Simulation summary

AuScBa2S6 (space group Fm-3m) by HSE06 → D(E) averaged from about 0.2 eV below to about 0.2 eV above EF 0.249 states/eV per atom
BiSr2SbO4BrCl (space group Pm), pressurized to 2 GPa by PBEsol → effective mass of electrons 0.79 m₀
ZnAu2PdY4 (space group R-3m) by WC → D(E) averaged from about 0.2 eV below to about 0.2 eV above EF 0.611 states/eV per atom
Rb2Si3Te5 (space group C2/m) by PBEsol → Hill-averaged shear modulus GH 6.97 GPa, Young's modulus (Voigt–Reuss–Hill average) 18.70 GPa, Poisson's ratio (Voigt–Reuss–Hill average) 0.342, longitudinal sound velocity vl (polycrystalline) 2.571 km/s, speed of sound (shear waves, polycrystal) 1.260 km/s, Debye temperature ΘD from the average sound velocity 130.3 K
inverse Heusler CoFe2Si, +2% (001) biaxial strain by HSE12s (remark: doubtful: the run may have ended in a false, metastable or unconverged electronic or spin state) → D(E) averaged from about 0.2 eV below to about 0.2 eV above EF 0.415 states/eV per atom, spin polarization ratio near the Fermi energy -52.57 %, largest local spin magnetic moment μ_spin 3.188 μ_B
CoGa2S4 (cobalt thiogallate) (space group I-4), ↑↑ spin arrangement by MN15-L → magnetization M 0.4 μ_B/atom
TaCr3S8 (space group R-3m), spins 120° order by HSE06 → largest local spin magnetic moment μ_spin 2.796 μ_B
CdAuY2 (space group Fm-3m) by BLYP → D(E) averaged from about 0.2 eV below to about 0.2 eV above EF 0.815 states/eV per atom, mean carrier speed at the Fermi energy 3.863 10⁵ m/s
Sc3RhNi2Ge3 (space group Amm2) by MS-PBEl → D(E) averaged from about 0.2 eV below to about 0.2 eV above EF 0.469 states/eV per atom
FeKO6I (space group P312), pressurized to 5 GPa by B1WC → magnetization M 0.2 μ_B/atom
MoTa4 (space group R-3m) by PBEsol → bulk modulus B0 221 GPa
Al8Ni2Co (space group P-1), in the CoNi2Sn8 lattice by PBEsol → bulk modulus B0 17 GPa
Ru3NiAl4 (space group Cmmm), +1.6% uniaxial strain along [001] by r²SCAN → D(E) averaged from about 0.2 eV below to about 0.2 eV above EF 0.478 states/eV per atom, strain-induced change in total energy 2.582 meV atom⁻¹, axial stress under uniaxial loading (tensile positive) 3.977 GPa
gamma-cuprous bromide (space group F-43m) by PBEsol → bulk modulus B0 54 GPa [experiment: bulk modulus 38.7 GPa]
ordered Ga0.5Al0.5P0.25As0.75 (space group P3m1), uniaxially strained by +2% along [0001], zero transverse strain by LC-ωPBE → calculated minimum direct band gap 6.684 eV, strain-induced change in total energy 4.800 meV atom⁻¹, axial stress under uniaxial loading (tensile positive) 3.835 GPa
Ti4Cr3C2N5 (space group R3m), on the lattice of Hf4Cr3C2N5 by r²SCAN → mean nearest-neighbour distance 2.169 Å, mean Ti-site bond distance (CN = 6) 2.203 Å